Calculated properties

We ran AM05 on orthorhombic La3GeN3O2 [Fmm2] (remark: doubtful: it includes the strain energy of another functional's geometry) and found that its formation energy is -1.80 eV per atom.